DFT results

- monoclinic (P21/c) Hf0.5Zr0.5O2 with Gd on 6.25% of the cation sites, Ge on 3.12% of the cation sites and compensating vacancies on 1.56% of the O sites, stress-free, one quasi-random Zr15Hf14Gd2GeO63 cell: PBEsol (remark: not checked against measurements) E − E_Pca2_1 -42.3 meV per formula unit
- t-ZrO2 (space group P42/nmc) with 3.12% Si on cation sites and 3.12% uncompensated V_O per O site, cell and ions relaxed to zero stress, single Zr31SiO62 SQS cell: r2SCAN+rVV10 (remark: this method missed its lab check) E − E_Pca2_1 -12.0 meV per formula unit
- antipolar orthorhombic (Pbca) ZrO2 with Al on 12.5% of the cation sites and Nb on 12.5% of the cation sites, stress-free, one quasi-random Zr24Al4Nb4O64 cell: r²SCAN (remark: not checked against measurements) E − E_Pca2_1 41.6 meV per formula unit
- non-polar orthorhombic (Pbcn) Hf0.5Zr0.5O2 with La on 3.12% of the cation sites and Ta on 3.12% of the cation sites, stress-free, one quasi-random Hf15Zr15LaTaO64 cell: r²SCAN (remark: not checked against measurements) E − E_Pca2_1 32.8 meV per formula unit
- antipolar orthorhombic (Pbca) HfO2 with Al on 6.25% of the cation sites and compensating vacancies on 1.56% of the O sites, with the dopants filling adjacent cation planes in turn, normal to the polar phase's b axis, unstrained Hf30Al2O63 supercell: r²SCAN (remark: not checked against measurements) E − E_Pca2_1 2.2 meV per formula unit
- co-substituted antipolar Pbca-ZrO2 with Nb at a cation fraction of 3.12% and N at an anion fraction of 1.56%, cell and ions relaxed to zero stress, single Zr31NbO63N SQS cell: r2SCAN+rVV10 (remark: not checked against measurements) E − E_Pca2_1 -11.5 meV per formula unit
- tetragonal (P42/nmc) ZrO2 with Ga on 12.5% of the cation sites and F on 6.25% of the anion sites, stress-free, one quasi-random Zr28Ga4O60F4 cell: r2SCAN+rVV10 (remark: this method missed its lab check) E − E_Pca2_1 -11.5 meV per formula unit
- antipolar orthorhombic (Pbca) Hf0.5Zr0.5O2 with Ga on 18.8% of the cation sites and compensating vacancies on 4.69% of the O sites, stress-free, one quasi-random Hf13Zr13Ga6O61 cell: r²SCAN (remark: not checked against measurements) E − E_Pca2_1 -4.4 meV per formula unit
- monoclinic (P21/c) ZrO2 with Ga on 3.12% of the cation sites and F on 1.56% of the anion sites, stress-free, one quasi-random Zr31GaO63F cell: PBEsol (remark: not checked against measurements) E − E_Pca2_1 -50.4 meV per formula unit
- Ti-doped m-Hf0.5Zr0.5O2 (P21/c), 3.12 cat% Ti, cell and ions relaxed to zero stress, single Zr16Hf15TiO64 SQS cell: LDA (remark: not checked against measurements) E − E_Pca2_1 -45.9 meV per formula unit
- monoclinic (P21/c) Hf0.5Zr0.5O2 with La on 6.25% of the cation sites and F on 3.12% of the anion sites, stress-free, one quasi-random Hf15Zr15La2O62F2 cell: PBEsol (remark: not checked against measurements) E − E_Pca2_1 -38.4 meV per formula unit
- ZrO2 + 6.25 at.% Ti (cation basis), orthorhombic Pbca, antipolar, cell and ions relaxed to zero stress, single Zr30Ti2O64 SQS cell: LDA (remark: not checked against measurements) E − E_Pca2_1 -11.2 meV per formula unit
- tetragonal (P42/nmc) ZrO2 with Ti on 12.5% of the cation sites, stress-free, one quasi-random Zr28Ti4O64 cell: r²SCAN (remark: the same calculation in r2SCAN+rVV10 missed its lab check) E − E_Pca2_1 5.9 meV per formula unit
- Sb-doped monoclinic Hf0.5Zr0.5O2 (P21/c) with Sb on 18.8% of cation sites and charge-compensating vacancies on 4.69% of O sites, cell and ions relaxed to zero stress, single Hf13Zr13Sb6O61 SQS cell: r²SCAN (remark: not checked against measurements) E − E_Pca2_1 -10.9 meV per formula unit
- tetragonal (P42/nmc) Hf0.5Zr0.5O2 with Al on 6.25% of the cation sites, Si on 3.12% of the cation sites and compensating vacancies on 1.56% of the O sites, stress-free, one quasi-random Zr15Hf14Al2SiO63 cell: r2SCAN+rVV10 (remark: this method missed its lab check; the polar phase is strongly distorted; the tetragonal cell is distorted, and is tetragonal only on average) E − E_Pca2_1 -37.6 meV per formula unit
- tetragonal ZrO2 (P42/nmc) whose cation sites are 3.12% La and 3.12% Gd and whose O sites are 1.56% vacant for charge compensation, cell and ions relaxed to zero stress, single Zr30LaGdO63 SQS cell: LDA (remark: the same calculation in r2SCAN+rVV10 missed its lab check) E − E_Pca2_1 -16.4 meV per formula unit